{"formula": "Zn3NiY", "sg": "P2_1/m", "case": "(001) surface, 13.0 Å thin film", "xc": "r2SCAN+rVV10", "surface energy [J m-2]": 1.46}
{"formula": "GaB2N3", "sg": "Amm2", "xc": "rev-vdW-DF2", "electron effective mass m* [m_0]": 0.56}
{"formula": "Ag8Ni", "sg": "I4/mmm", "case": "(110) surface, 18.0 Å thin film", "xc": "r²SCAN", "near-Fermi-level density of states (DOS, window half-width ≈ 0.2 eV) [states/eV per atom]": 0.322}
{"formula": "AgRh4La2Sb3", "sg": "P-4m2", "xc": "r²SCAN", "remark": "doubtful: the average over energy may be far from the value at the Fermi level itself, and can even change the other way", "near-Fermi-level density of states (DOS, window half-width ≈ 0.4 eV) [states/eV per atom]": 0.573}
{"formula": "Cu3Au", "sg": "I4/mmm", "case": "neutral Cu vacancy (VCu) (site 1 of 2), calculated in a cell of 32 atoms", "xc": "GGA-PBEsol", "near-Fermi-level density of states (DOS, window half-width ≈ 0.4 eV) [states/eV per atom]": 0.307}
{"formula": "PtLaI", "sg": "P-3m1", "xc": "r2SCAN+D3(BJ)", "hole effective mass mh* harmonically averaged over directions [m_0]": 0.679}
{"formula": "PdLa3", "sg": "Cmcm", "case": "(110) surface, 3.7 Å thin film", "xc": "r²SCAN", "near-Fermi-level density of states (DOS, window half-width ≈ 0.4 eV) [states/eV per atom]": 1.974}
{"formula": "Sc4CNO2", "sg": "I4/mmm", "case": "neutral C vacancy, 40-atom cell", "xc": "r2SCAN+rVV10", "near-Fermi-level density of states (DOS, window half-width ≈ 0.4 eV) [states/eV per atom]": 0.217}
{"formula": "Ga4Co3Mn", "sg": "P4/mmm", "case": "(110) surface, 3.9 Å thin film", "xc": "PBEsol+SOC", "near-Fermi-level density of states (DOS, window half-width ≈ 0.2 eV) [states/eV per atom]": 1.380, "max. atomic spin moment ms [μ_B]": 3.429, "max. abs. orbital moment on a single atom [μ_B]": 0.124}
{"formula": "UNiO4", "sg": "Imma", "case": "neutral O vacancy (next to 2 Ni and 1 U), 24-atom cell, from the pure elements", "xc": "r²SCAN", "remark": "doubtful", "energy of formation [eV]": 3.17}
{"formula": "At2Br", "case": "two-dimensional structure", "xc": "MS1", "ionisation energy [eV]": 6.08}
{"formula": "Au8In3", "sg": "C2/m", "case": "neutral H interstitial, 33-atom cell", "xc": "r²SCAN", "maximum host-atom displacement [Å]": 0.213}
{"formula": "Co6Ru", "sg": "R-3m", "xc": "GGA-PBEsol", "single-crystal elastic constant C13 [GPa]": 127.5, "single-crystal elastic constant C33 [GPa]": 461.3, "single-crystal elastic constant C44 [GPa]": 107.2, "max. atomic spin moment ms [μ_B]": 1.686, "isotropic Poisson ratio (VRH)": 0.284}
{"formula": "Zr2Si", "sg": "I4/mcm", "xc": "optB88-vdW", "near-Fermi-level density of states (DOS, window half-width ≈ 0.4 eV) [states/eV per atom]": 0.607}
{"formula": "InPd9Mg2", "sg": "P4/mmm", "case": "Ag incorporated on the In sublattice (AgIn), 1 of 4 replaced", "xc": "r²SCAN", "near-Fermi-level density of states (DOS, window half-width ≈ 0.4 eV) [states/eV per atom]": 0.786}
{"formula": "Al2Pt2Ba", "sg": "P4/nmm", "case": "(100) surface, 4.4 Å thin film", "xc": "MS1", "remark": "doubtful: it includes the strain energy of another functional's geometry", "surface energy [J m-2]": 0.85}
{"formula": "Mg2SeTe", "sg": "R-3m", "case": "(11-20) surface, 10.0 Å film", "xc": "MS2", "EA [eV]": 3.99}
{"formula": "AuMnLa2N", "sg": "P4/mmm", "xc": "r²SCAN", "lattice parameter a [Å]": 5.263, "cell parameter along the c axis [Å]": 3.912}
{"formula": "YAsSe", "sg": "Pnma", "case": "(010) surface, 7.7 Å thin film", "xc": "WC", "EA [eV]": 4.69}
{"formula": "AlCsH2", "sg": "Cmcm", "xc": "DD-r2SCANH", "calculated largest spacing between adjacent energy levels near the Fermi level [eV]": 1.968, "calculated HOMO-LUMO energy gap ΔEHL [eV]": 1.968}
{"formula": "Bi2AgPd9", "sg": "P4/mmm", "case": "Zn incorporated on the Pd sublattice (ZnPd) (site 2 of 4), 1 of 18 replaced", "xc": "GGA-PBEsol", "substitutional energy [eV]": -0.20}
{"formula": "Mg4SeTe3", "sg": "Amm2", "xc": "r²SCAN", "electron effective mass m* [m_0]": 0.24}
{"formula": "ordered Mg0.5Cd0.5S0.5Se0.5", "sg": "Pm", "xc": "HSE", "calculated largest spacing between adjacent energy levels near the Fermi level [eV]": 2.519, "calculated HOMO-LUMO energy gap ΔEHL [eV]": 2.519}
{"formula": "PdNi4Cu4", "sg": "I4/mmm", "xc": "r²SCAN", "magnetic moment per atom [μ_B/atom]": 0.24}